Computed values

Q: What does r2SCAN + SOC give for valence-band holes in Cd1 Hg1 Mg2 Se4 (I-42m)?
A: The S (900 K, doping 1e+18 cm⁻³) is 720 μV/K, the S (900 K, doping 1e+19 cm⁻³) is 522 μV/K, the S (900 K, doping 1e+20 cm⁻³) is 328 μV/K and the S (900 K, doping 1e+21 cm⁻³) is 156 μV/K.

Q: What does HSE06 + SOC give for conduction-band electrons in Cr2 O8 Rb2 Sr1 (R-3m)?
A: The S (900 K, doping 1e+18 cm⁻³) is -820 μV/K, the S (900 K, doping 1e+19 cm⁻³) is -622 μV/K, the S (900 K, doping 1e+20 cm⁻³) is -424 μV/K and the S (900 K, doping 1e+21 cm⁻³) is -226 μV/K.

Task: estimate the r2SCAN + SOC result for electrons in Cu3VSe2S2 (Cmm2) (remark: The undoped crystal's own electrons and holes change the coefficient by 10 μV/K or more up to 10¹⁹ per cm³ at 900 K, and the second set's often at heavier doping and lower temperature too. Those values, of which some even have their sign reversed, hang on the gap, and on giving electrons and holes the same relaxation time. r2SCAN usually makes a gap too narrow. HSE06 gives these bands a gap of 1.77 eV).
Answer: S (900 K, doping 1e+18 cm⁻³) 178 μV/K, S (900 K, doping 1e+19 cm⁻³) -566 μV/K, S (900 K, doping 1e+20 cm⁻³) -426 μV/K and S (900 K, doping 1e+21 cm⁻³) -233 μV/K

Q: What does r2SCAN + SOC give for conduction-band electrons in Cd1 Se5 Zn4 (I-4m2)?
A: The S (900 K, doping 1e+18 cm⁻³) is -373 μV/K, the S (900 K, doping 1e+19 cm⁻³) is -189 μV/K and the S (900 K, doping 1e+20 cm⁻³) is -61 μV/K.

Q: What does r2SCAN + SOC give for valence-band holes in Cd3 O6 Te1 (R-3) (remark: The undoped crystal's own electrons and holes change the coefficient by 10 μV/K or more up to 10¹⁸ per cm³ at 900 K, and the second set's often at heavier doping and lower temperature too. Those values hang on the gap, and on giving electrons and holes the same relaxation time. r2SCAN usually makes a gap too narrow. HSE06 gives these bands a gap of 2.44 eV)?
A: The S (900 K, doping 1e+18 cm⁻³) is 816 μV/K, the S (900 K, doping 1e+19 cm⁻³) is 660 μV/K, the S (900 K, doping 1e+20 cm⁻³) is 462 μV/K and the S (900 K, doping 1e+21 cm⁻³) is 264 μV/K.

Q: What does r2SCAN + SOC give for conduction-band electrons in Bi1 Ru1 Se1 (P21/c) (remark: The undoped crystal's own electrons and holes change the coefficient by 10 μV/K or more up to 10¹⁹ per cm³ at 600 K and up to 10²⁰ at 900 K, and the second set's often at heavier doping and lower temperature too. Those values hang on the gap, and on giving electrons and holes the same relaxation time. r2SCAN usually makes a gap too narrow. HSE06 gives these bands a gap of 0.80 eV)?
A: The S (900 K, doping 1e+18 cm⁻³) is -152 μV/K, the S (900 K, doping 1e+19 cm⁻³) is -207 μV/K, the S (900 K, doping 1e+20 cm⁻³) is -272 μV/K and the S (900 K, doping 1e+21 cm⁻³) is -117 μV/K.

Q: What does HSE06 + SOC give for valence-band holes in gamma-MnP4?
A: The S (900 K, doping 1e+18 cm⁻³) is 750 μV/K, the S (900 K, doping 1e+19 cm⁻³) is 553 μV/K, the S (900 K, doping 1e+20 cm⁻³) is 358 μV/K and the S (900 K, doping 1e+21 cm⁻³) is 188 μV/K.

Task: estimate the r2SCAN + SOC result for conduction-band electrons in O6 Pt2 Sr3 (C2/c) (remark: The electrons are so heavy that they may hop rather than move in bands, which the calculation assumes).
Answer: S (900 K, doping 1e+18 cm⁻³) -832 μV/K, S (900 K, doping 1e+19 cm⁻³) -634 μV/K, S (900 K, doping 1e+20 cm⁻³) -435 μV/K and S (900 K, doping 1e+21 cm⁻³) -235 μV/K

Task: estimate the HSE06 + SOC result for holes in NaScS2 (R-3m).
Answer: S (900 K, doping 1e+18 cm⁻³) 697 μV/K, S (900 K, doping 1e+19 cm⁻³) 500 μV/K, S (900 K, doping 1e+20 cm⁻³) 305 μV/K and S (900 K, doping 1e+21 cm⁻³) 132 μV/K

Q: What does r2SCAN + SOC give for valence-band holes in Ga1 Lu1 O3 (P63/mmc)?
A: The S (900 K, doping 1e+18 cm⁻³) is 790 μV/K, the S (900 K, doping 1e+19 cm⁻³) is 591 μV/K, the S (900 K, doping 1e+20 cm⁻³) is 395 μV/K and the S (900 K, doping 1e+21 cm⁻³) is 212 μV/K.

Q: What does HSE06 + SOC give for valence-band holes in C6 K2 N6 Pt1 (P-31m) (remark: The holes are so heavy that they may hop rather than move in bands, which the calculation assumes)?
A: The S (900 K, doping 1e+18 cm⁻³) is 778 μV/K, the S (900 K, doping 1e+19 cm⁻³) is 580 μV/K, the S (900 K, doping 1e+20 cm⁻³) is 381 μV/K and the S (900 K, doping 1e+21 cm⁻³) is 177 μV/K.

Q: What does HSE06 + SOC give for valence-band holes in BaCl2·H2O (Pnma)?
A: The S (900 K, doping 1e+18 cm⁻³) is 774 μV/K, the S (900 K, doping 1e+19 cm⁻³) is 575 μV/K, the S (900 K, doping 1e+20 cm⁻³) is 378 μV/K and the S (900 K, doping 1e+21 cm⁻³) is 191 μV/K.

Task: estimate the r2SCAN + SOC result for valence-band holes in O12 Sr4 Ti3 Zr1 (Pmmm).
Answer: S (900 K, doping 1e+18 cm⁻³) 835 μV/K, S (900 K, doping 1e+19 cm⁻³) 637 μV/K, S (900 K, doping 1e+20 cm⁻³) 438 μV/K and S (900 K, doping 1e+21 cm⁻³) 242 μV/K

Task: estimate the r2SCAN + SOC result for conduction-band electrons in Bi1 Se3 Te1 (P21/m) (remark: The undoped crystal's own electrons and holes change the coefficient by 10 μV/K or more up to 10²¹ per cm³ at 300 K, up to 10²¹ at 600 K and up to 10²¹ at 900 K, and the second set's often at heavier doping and lower temperature too. Those values hang on the overlap, and on giving electrons and holes the same relaxation time. r2SCAN can close a real gap. HSE06 gives these bands no gap).
Answer: S (900 K, doping 1e+18 cm⁻³) -5 μV/K, S (900 K, doping 1e+19 cm⁻³) -5 μV/K, S (900 K, doping 1e+20 cm⁻³) -5 μV/K and S (900 K, doping 1e+21 cm⁻³) -4 μV/K

Task: estimate the r2SCAN + SOC result for electrons in AgO (I41/a) (remark: The undoped crystal's own electrons and holes change the coefficient by 10 μV/K or more up to 10¹⁹ per cm³ at 300 K, up to 10²⁰ at 600 K and up to 10²¹ at 900 K, and the second set's often at heavier doping and lower temperature too. Those values hang on the gap, and on giving electrons and holes the same relaxation time. r2SCAN usually makes a gap too narrow. HSE06 gives these bands a gap of 0.89 eV).
Answer: S (900 K, doping 1e+18 cm⁻³) -16 μV/K, S (900 K, doping 1e+19 cm⁻³) -21 μV/K, S (900 K, doping 1e+20 cm⁻³) -75 μV/K and S (900 K, doping 1e+21 cm⁻³) -139 μV/K

Task: estimate the r2SCAN + SOC result for electrons in Ba2OTe (P4/nmm).
Answer: S (900 K, doping 1e+18 cm⁻³) -532 μV/K, S (900 K, doping 1e+19 cm⁻³) -335 μV/K and S (900 K, doping 1e+20 cm⁻³) -153 μV/K

Task: estimate the HSE06 + SOC result for conduction-band electrons in As1 Bi1 Te3 (P21/m).
Answer: S (900 K, doping 1e+18 cm⁻³) -91 μV/K, S (900 K, doping 1e+19 cm⁻³) -144 μV/K, S (900 K, doping 1e+20 cm⁻³) -210 μV/K and S (900 K, doping 1e+21 cm⁻³) -59 μV/K

Task: estimate the hybrid DFT (HSE06) result for conduction-band electrons in Na1 S2 Sm1 (R-3m).
Answer: S (900 K, doping 1e+18 cm⁻³) -672 μV/K, S (900 K, doping 1e+19 cm⁻³) -474 μV/K, S (900 K, doping 1e+20 cm⁻³) -280 μV/K and S (900 K, doping 1e+21 cm⁻³) -114 μV/K

Task: estimate the r2SCAN + SOC result for valence-band holes in gamma-Y2Si2O7 (P21/c).
Answer: S (900 K, doping 1e+18 cm⁻³) 832 μV/K, S (900 K, doping 1e+19 cm⁻³) 633 μV/K, S (900 K, doping 1e+20 cm⁻³) 435 μV/K and S (900 K, doping 1e+21 cm⁻³) 241 μV/K

Q: What does HSE06 + SOC give for conduction-band electrons in Ag3 Ga1 O8 P2 (C2/m)?
A: The S (900 K, doping 1e+18 cm⁻³) is -551 μV/K, the S (900 K, doping 1e+19 cm⁻³) is -354 μV/K and the S (900 K, doping 1e+20 cm⁻³) is -170 μV/K.

Q: What does HSE06 + SOC give for valence-band holes in δ-Mg(BH4)2?
A: The S (900 K, doping 1e+18 cm⁻³) is 854 μV/K, the S (900 K, doping 1e+19 cm⁻³) is 655 μV/K, the S (900 K, doping 1e+20 cm⁻³) is 457 μV/K and the S (900 K, doping 1e+21 cm⁻³) is 258 μV/K.

Q: What does r2SCAN + SOC give for electrons in La2ZnPtO6 (P21/c)?
A: The S (900 K, doping 1e+18 cm⁻³) is -749 μV/K, the S (900 K, doping 1e+19 cm⁻³) is -551 μV/K, the S (900 K, doping 1e+20 cm⁻³) is -353 μV/K and the S (900 K, doping 1e+21 cm⁻³) is -163 μV/K.

Q: What does r2SCAN + SOC give for holes in BaSr2As4 (Fdd2) (remark: The undoped crystal's own electrons and holes change the coefficient by 10 μV/K or more up to 10¹⁸ per cm³ at 600 K and up to 10¹⁹ at 900 K, and the second set's often at heavier doping and lower temperature too. Those values, of which some even have their sign reversed, hang on the gap, and on giving electrons and holes the same relaxation time. r2SCAN usually makes a gap too narrow. HSE06 gives these bands a gap of 1.11 eV)?
A: The S (900 K, doping 1e+18 cm⁻³) is -249 μV/K, the S (900 K, doping 1e+19 cm⁻³) is 381 μV/K, the S (900 K, doping 1e+20 cm⁻³) is 364 μV/K and the S (900 K, doping 1e+21 cm⁻³) is 171 μV/K.

Q: What does HSE06 + SOC give for valence-band holes in Hg1 S2 Zn1 (I-42d)?
A: The S (900 K, doping 1e+18 cm⁻³) is 721 μV/K, the S (900 K, doping 1e+19 cm⁻³) is 523 μV/K, the S (900 K, doping 1e+20 cm⁻³) is 327 μV/K and the S (900 K, doping 1e+21 cm⁻³) is 150 μV/K.

Q: What does HSE06 + SOC give for conduction-band electrons in Ba1 Na2 O6 Si2 (P21)?
A: The S (900 K, doping 1e+18 cm⁻³) is -534 μV/K, the S (900 K, doping 1e+19 cm⁻³) is -338 μV/K and the S (900 K, doping 1e+20 cm⁻³) is -155 μV/K.

Q: What does HSE06 + SOC give for valence-band holes in Ag3 P11 (Cm)?
A: The S (900 K, doping 1e+18 cm⁻³) is 538 μV/K, the S (900 K, doping 1e+19 cm⁻³) is 343 μV/K, the S (900 K, doping 1e+20 cm⁻³) is 168 μV/K and the S (900 K, doping 1e+21 cm⁻³) is 72 μV/K.

Q: What does r2SCAN + SOC give for valence-band holes in F6 Ge2 Sn1 (C2/c)?
A: The S (900 K, doping 1e+18 cm⁻³) is 762 μV/K, the S (900 K, doping 1e+19 cm⁻³) is 563 μV/K, the S (900 K, doping 1e+20 cm⁻³) is 365 μV/K and the S (900 K, doping 1e+21 cm⁻³) is 166 μV/K.

Q: What does r2SCAN + SOC give for conduction-band electrons in Ga1 In1 O5 Sr2 (Cmc21)?
A: The S (900 K, doping 1e+18 cm⁻³) is -497 μV/K, the S (900 K, doping 1e+19 cm⁻³) is -301 μV/K and the S (900 K, doping 1e+20 cm⁻³) is -129 μV/K.

Q: What does r2SCAN + SOC give for electrons in Zr3Pd4As4 (Pm) (remark: The undoped crystal's own electrons and holes change the coefficient by 10 μV/K or more up to 10²¹ per cm³ at 300 K, up to 10²¹ at 600 K and up to 10²¹ at 900 K, and the second set's often at heavier doping and lower temperature too. Those values, of which some even have their sign reversed, hang on the overlap, and on giving electrons and holes the same relaxation time. r2SCAN can close a real gap. HSE06 gives these bands no gap)?
A: The S (900 K, doping 1e+18 cm⁻³) is 6 μV/K, the S (900 K, doping 1e+19 cm⁻³) is 5 μV/K, the S (900 K, doping 1e+20 cm⁻³) is 1 μV/K and the S (900 K, doping 1e+21 cm⁻³) is -28 μV/K.

Task: estimate the HSE06 + SOC result for electrons in AlRhF6 (R-3).
Answer: S (900 K, doping 1e+18 cm⁻³) -863 μV/K, S (900 K, doping 1e+19 cm⁻³) -664 μV/K, S (900 K, doping 1e+20 cm⁻³) -466 μV/K and S (900 K, doping 1e+21 cm⁻³) -267 μV/K

Q: What does r2SCAN + SOC give for electrons in Ca2PN3 (Cmce)?
A: The S (900 K, doping 1e+18 cm⁻³) is -679 μV/K, the S (900 K, doping 1e+19 cm⁻³) is -482 μV/K, the S (900 K, doping 1e+20 cm⁻³) is -294 μV/K and the S (900 K, doping 1e+21 cm⁻³) is -139 μV/K.

Q: What does HSE06 + SOC give for holes in TcP3 (Pnma)?
A: The S (900 K, doping 1e+18 cm⁻³) is 255 μV/K, the S (900 K, doping 1e+19 cm⁻³) is 506 μV/K, the S (900 K, doping 1e+20 cm⁻³) is 325 μV/K and the S (900 K, doping 1e+21 cm⁻³) is 152 μV/K.